Calculated properties

When a neutral Rh-on-Cu antisite (Rh_Cu) (site 4 of 4) in RhPt2Cu8 (C2/m, no. 12) (33-atom cell) is calculated with HSE06, the D(E) averaged from about 0.4 eV below to about 0.4 eV above EF is 0.340 states/eV per atom.

We ran LDA on a neutral Mg-on-In antisite (Mg_In) in MgIr2In (Fm-3m, no. 225) (32-atom cell) and found that its D(E) averaged from about 0.4 eV below to about 0.4 eV above EF is 0.457 states/eV per atom.

When Ti4Co7Ge3Si3 (R3m, no. 160) is calculated with r2SCAN+rVV10, the D(E) averaged from about 0.4 eV below to about 0.4 eV above EF is 0.721 states/eV per atom.

When gamma-Ti3O5 (C2/c) is calculated with HSE06 (remark: doubtful: the cell isn't fully relaxed), the D(E) averaged from about 0.4 eV below to about 0.4 eV above EF is 0.111 states/eV per atom.

When CrPd9Ag2 (P4/mmm) is calculated with PBEsol (remark: not the ground state), the D(E) averaged from about 0.4 eV below to about 0.4 eV above EF is 1.128 states/eV per atom, the spin polarization P close to the Fermi level is 21.07 % and the max. atomic spin moment ms is 2.687 μ_B.

We ran r2SCAN+SOC on a neutral Ga monovacancy (V_Ga) in Sc4Rh2PtGa (R-3m, no. 166) (32-atom cell) and found that its D(E) averaged from about 0.4 eV below to about 0.4 eV above EF is 0.505 states/eV per atom.

When ordered Cu2ZnAl0.5Ga1.5 (Pmm2, no. 25) is calculated with r2SCAN, the D(E) averaged from about 0.4 eV below to about 0.4 eV above EF is 0.251 states/eV per atom and the energy relative to the composition-weighted average of Cu2ZnAl2 and Cu2ZnGa2 in their Pmmn forms is 1.212 meV atom⁻¹.

When Au substituting for Co (4-fold site) in Ti4Co7Ge6 (Im-3m) (1 in 14) is calculated with r2SCAN, the D(E) averaged from about 0.4 eV below to about 0.4 eV above EF is 0.829 states/eV per atom.

When Sn substituting for In (Sn_In) in Au2Zn2In (I4/mmm, no. 139) (1 in 5) is calculated with PBEsol, the D(E) averaged from about 0.4 eV below to about 0.4 eV above EF is 0.301 states/eV per atom.

We ran GAM on HfZr4N4 (I4/m) and found that its D(E) averaged from about 0.4 eV below to about 0.4 eV above EF is 0.405 states/eV per atom.

When ZrAg4 (C2/m, no. 12) is calculated with optB86b-vdW, the D(E) averaged from about 0.4 eV below to about 0.4 eV above EF is 0.448 states/eV per atom.

When a neutral Te monovacancy (V_Te) (site 3 of 3) in Hf3S2SeTe3 (Cm, no. 8) (27-atom cell) is calculated with rVV10, the D(E) averaged from about 0.4 eV below to about 0.4 eV above EF is 0.399 states/eV per atom.

When Co substituting for Fe in LaFeSn3 (I4mm) (1 in 5) is calculated with PBEsol, the D(E) averaged from about 0.4 eV below to about 0.4 eV above EF is 0.562 states/eV per atom.

When CaLa3Pt2 (Pmc21, no. 26) is calculated with SG4, the D(E) averaged from about 0.4 eV below to about 0.4 eV above EF is 0.959 states/eV per atom.

We ran TASK on MgCeSn2 (I-42m, no. 121) and found that its D(E) averaged from about 0.4 eV below to about 0.4 eV above EF is 0.652 states/eV per atom, its spin polarization P close to the Fermi level is 72.84 % and its max. atomic spin moment ms is 0.941 μ_B.

We ran r2SCAN on Pd3PtTe6 (Cm, no. 8) and found that its D(E) averaged from about 0.4 eV below to about 0.4 eV above EF is 0.388 states/eV per atom.